Simulation summary

Formula, Space group, Case, Functional, Remark, Result
unpassivated silicon (100) in the p(2×2) tilted-dimer structure, -, "S atom (bonded to O and 2 Cl) of intact adsorbed SOCl2, adsorbed at a surface density of 0.85 × 10¹⁴ per cm²", r2SCAN on r2SCAN+rVV10 geometries, "at best metastable, as a reacted form is lower; a bond of the surface opens", ground-state QTAIM charge of S 0.80 e
"Ir(111), with a quarter layer of O in fcc hollows (2×2)", -, "S atom (bonded to 3 Ir of the surface) of reacted COS (split into CO (on Ir) and S (on Ir)), coverage 0.98 per nm²", r2SCAN on r2SCAN+rVV10 geometries, other products may be lower, ground-state QTAIM charge of S -0.15 e; Bader charge of S with the core hole (hole charge included) -0.26 e; adsorbate's uptake of Bader electrons in response to core ionisation (overstates the charge transfer) 1.11
pristine Rh(111), -, "S atom (in C4H9S; bonded to C, and to 3 Rh of the surface) of reacted BuSH (split into C4H9S (on Rh) and H (on Rh)), adsorbed at a surface density of 1.01 × 10¹⁴ per cm²", r2SCAN on r2SCAN+rVV10 geometries, other products may be lower, ground-state QTAIM charge of S -0.17 e; Bader charge of S with the core hole (hole charge included) -0.28 e; adsorbate's uptake of Bader electrons in response to core ionisation (overstates the charge transfer) 0.98
α-quartz SiO2, P3221, "S on O's site next to a vacancy of Si, charge 0, atom: S with 2 O at 1.62 Å and 1 Si at 2.47 Å, part of the defect", r²SCAN, -, S Bader charge q (ground state) 1.21 e
cubic ZnTe, F4̄3m, "sulfur on a tellurium site at a coherent twin boundary (CTB) on (111), rotational twin, charge state 0", r²SCAN, -, sulfur Bader net charge at the nearest site to the fault plane -0.96 e; nearest-neighbor distance of S on the site nearest the fault plane 2.411 angstrom; Bader charge on S in the bulk-like region far from the fault -0.96 e; shortest bond length of S in the bulk-like region away from the fault 2.41 angstrom; relaxation volume far from the fault -20.4 Å³
tungstenite (WS₂), P6₃/mmc, "sulfur divacancy, 2H polytype, at the measured lattice, charge 0, atom: S with 3 W at 2.39 to 2.44 Å, 3.0 Å from the defect", r²SCAN, the vacancy's electrons may be shared out unevenly, S Bader charge q (ground state) -0.68 e; Bader charge difference Δq of S (defective minus pristine crystal) 0.00 e
2H-MoS₂, P6₃/mmc, "carbon on the sulfur site complexed with fluorine on the sulfur site, polytype 2H, measured unit-cell dimensions, charge q = -1", r²SCAN, -, mean Bader charge on 2 S atoms at 3.9 Å from the defect centre -0.64 e; Bader charge of one S atom 4.6 Å from the defect center -0.62 e; Bader charge of one Mo atom 5.0 Å from the defect center 1.24 e
hexagonal SiC, P6₃mc, "substitutional S on the Si site at the (4,4) quadruple Shockley stacking fault on the (0001) plane, 4H polytype, Zhdanov symbol read towards the Si-terminated face, charge state q = 0", r2SCAN (VASP), -, sulfur Bader net charge at the nearest site to the fault plane 0.1 e; d_min(S–C) at the site closest to the fault plane 1.787 angstrom; S off-site displacement (site nearest the fault plane) 0.59 angstrom; Bader charge on S in the bulk-like region far from the fault 0.3 e; shortest nearest-neighbour distance d(S–C) at a site remote from the fault 1.805 angstrom; off-center displacement of S far from the fault 0.25 angstrom